Simulation summary

Q: What does HISS give for a hafnium vacancy (V_Hf) in hafnon (HfSiO4) (spin state with total moment 1 μB for defect charge +1 and 0 μB for defect charge 0) (remark: such values missed their lab check)?
A: The vertical transition energy for radiative electron capture, initial charge state +1 is 4.92 eV, the Franck-Condon photoionization energy for electron release from charge 0 is 8.17 eV and the vertical absorption energy for exciting a valence band electron to the defect at charge +1 is 3.28 eV.